DFT results

Within GAM, a B-on-Ga substitution (next to 1 P and 3 Sb) in Al2Ga4P3Sb3 in Pm (1/8 substitution) is found to have a substitutional energy of 1.37 eV. Within DFT (PBEsol), a W-on-Ti substitution (site 2 of 3) in Al9Mo3Ti4 in P4/mmm (1/8 substitution) is found to have a substitutional energy of 1.04 eV. Within DFT (PBEsol), an Au-on-Ag substitution (site 1 of 3) in CuAg6 in I4/mmm (1/30 substitution) is found to have a substitutional energy of -0.18 eV. An In-on-Ge substitution in Sn2Fe3Ge in P6/mmm (1/6 substitution) was studied in MACE-MPA-0 (machine-learned potential) (remark: not the ground state), where its substitutional energy equals 0.07 eV. Within PET-OMat-S (machine-learned potential), a Cr-on-Al substitution in AlTi3C in R-3m (1/7 substitution) is found to have a substitutional energy of 2.23 eV. A Pt-on-Si substitution (12-fold site) in C49-titanium disilicide (1/20 substitution) was studied in DFT (r2SCAN), where its substitutional energy equals -0.16 eV. Within hybrid DFT (HSE06), an In-on-Si substitution (4-fold site) in PdCoGe2Si2 in R3m (1/8 substitution) is found to have a substitutional energy of 0.16 eV. A Si-on-Sn substitution in ordered BeSnP1.5As0.5 in C2 (1/12 substitution) was studied in hybrid DFT (HSE06), where its substitutional energy equals -0.30 eV. A Pb-on-Al substitution (next to 2 N) in Al3NP2 in Imm2 (1/27 substitution) was studied in hybrid DFT (HSE06), where its substitutional energy equals 2.97 eV. Within DFT (r2SCAN), an Y-on-Sr substitution in Cu4Ni4Sr3 in I-42m (1/9 substitution) is found to have a substitutional energy of -0.64 eV. Within AM05, a Te-on-S substitution (next to 3 Co and 1 S) in CuCo3S8 in R-3 (1/16 substitution) (remark: doubtful: it includes the strain energy of another functional's geometry) is found to have a substitutional energy of 0.64 eV. A Ti-on-vanadium substitution in VCaB4 in P6/mmm (1/4 substitution) was studied in DFT (r2SCAN), where its substitutional energy equals -0.83 eV. Within DFT-LDA, a Zr-on-Hf substitution in Bi2Pt2HfMg in Fdd2 (1/4 substitution) (remark: doubtful: it includes the strain energy of another functional's geometry) is found to have a substitutional energy of -0.23 eV. A S-on-O substitution (site 2 of 2) in BiLa3O6 in R-3 (1/24 substitution) was studied in DFT (r2SCAN) (remark: doubtful: two programs disagree under PBEsol), where its substitutional energy equals 1.76 eV. A Ni-on-Ir substitution in AlCoIrTi in F-43m (1/8 substitution) was studied in DFT (PBEsol), where its substitutional energy equals 0.86 eV. Within PET-MAD-S 1.6 (machine-learned potential), a Ca-on-Zr substitution (6-fold site) in AlZr3C2 MAX phase (1/18 substitution) is found to have a substitutional energy of 3.27 eV. A Zn-on-Cu substitution in CuAgF6 in R-3 (1/4 substitution) was studied in SCAN+rVV10 (remark: doubtful: it includes the strain energy of another functional's geometry), where its substitutional energy equals -1.85 eV. A K-on-La substitution (6-fold site) in RuLa3Te2 in I4/mmm (1/15 substitution) was studied in DFT (PBEsol), where its substitutional energy equals 1.44 eV. Within PET-OMat-S (machine-learned potential), a Si-on-N substitution (6-fold site) in ordered Mg2.5Zn0.5N2 in Pmmn (1/16 substitution) is found to have a substitutional energy of 3.81 eV. Within DFT (PBEsol), a Fe substitutional in manganese (Mn) in Fm-3m (1/27 substitution) is found to have a substitutional energy of 0.01 eV. V substituting for Ta in Na3TaS4 in I-42m (1 in 5) was studied in MACE-MPA-0 (machine-learned potential), where its substitutional energy equals 0.89 eV. An Al-on-Si substitution in ZrHf2SiC4 in P3m1 (1/4 substitution) was studied in hybrid DFT (HSE06) (remark: doubtful: it includes the strain energy of another functional's geometry), where its substitutional energy equals 0.54 eV. A Pd-on-vanadium substitution in Ir3V in Pm-3m (1/8 substitution) was studied in SCAN+rVV10 (remark: doubtful: it includes the strain energy of another functional's geometry), where its substitutional energy equals 3.46 eV. Within DFT (r2SCAN), an Al-on-Mg substitution in Co2RhMgC in Pmmm (1/6 substitution) is found to have a substitutional energy of -0.73 eV. An In-on-W substitution (site 2 of 2) in ordered Ta0.5Nb0.5WSe4 in P3m1 (1/8 substitution) was studied in r2SCAN+rVV10, where its substitutional energy equals 3.65 eV. A Sn-on-As substitution (9-fold site) in Rh6CaAs4 in P-6m2 (1/12 substitution) was studied in hybrid DFT (HSE06), where its substitutional energy equals 0.60 eV. Within DFT-LDA, a Fe-on-Co substitution in Heusler GaMnCo2 in Fm-3m (1/16 substitution) (remark: doubtful: it includes the strain energy of another functional's geometry) is found to have a substitutional energy of 0.79 eV. Within DFT (r2SCAN), a Pb-on-In substitution in AlGaInN3 in P63mc (1/8 substitution) is found to have a substitutional energy of 2.66 eV. Within DFT (r2SCAN), a Ni-on-Mn substitution in FeMn3Hf2 in R-3m (1/12 substitution) (remark: doubtful) is found to have a substitutional energy of -1.44 eV. Within MACE-MPA-0+D3(BJ) (machine-learned potential), a S-on-O substitution in ferroelectric lithium niobate in R3c (1/24 substitution) is found to have a substitutional energy of 3.42 eV. Within MACE-MPA-0+D3(BJ) (machine-learned potential), an I-on-S substitution (site 2 of 2) in ordered Cd0.5Zn0.5S0.75Se0.25 in Amm2 (1/12 substitution) is found to have a substitutional energy of 0.78 eV. A Hf-on-Ta substitution in In2NbTa2Se6 in C2 (1/6 substitution) was studied in DFT (PBEsol), where its substitutional energy equals -0.75 eV.